Computed values

At the HSE06 level, IrSc<sub>5</sub>LuO<sub>12</sub> (P1, No. 1) shows a bulk modulus of 175 GPa.
At the SOGGA level, Cd<sub>2</sub>Mg<sub>2</sub>Te<sub>3</sub>S (Cm, No. 8) shows a bulk modulus of 43 GPa.
According to SevenNet-l3i5 (machine-learned potential), ordered Ba<sub>0.5</sub>Ca<sub>1.5</sub>Ge (Pmc2<sub>1</sub>, No. 26) has a bulk modulus of 32 GPa.
According to PBEsol, AlZnNiSc (Imm2, No. 44) has a bulk modulus of 120 GPa.
According to PBEsol, Ag<sub>2</sub>Y<sub>3</sub>La (P4/mmm, No. 123) has a bulk modulus of 50 GPa.
At the PET-MAD-S 1.6 (machine-learned potential) level, Mg<sub>3</sub>Ag<sub>2</sub>Y<sub>2</sub> (C2/m, No. 12) shows a bulk modulus of 52 GPa.
At the PBEsol level, Mg3ZnSe4 (P-43m) shows a bulk modulus of 51 GPa.
At the PET-OMat-S (machine-learned potential) level, AlGaBAs<sub>3</sub> (Pm, No. 6) shows a bulk modulus of 77 GPa.
According to HSE06, GaZnCuS<sub>3</sub> (Cm, No. 8) has a bulk modulus of 76 GPa.
According to PBEsol, AlWMo<sub>2</sub> (P4/mmm, No. 123) has a bulk modulus of 232 GPa.
According to SevenNet-l3i5 (machine-learned potential), Ag<sub>8</sub>Au<sub>3</sub> (C2/m, No. 12) has a bulk modulus of 105 GPa.
According to PBEsol, V<sub>3</sub>Ti (P4/nmm, No. 129) has a bulk modulus of 164 GPa.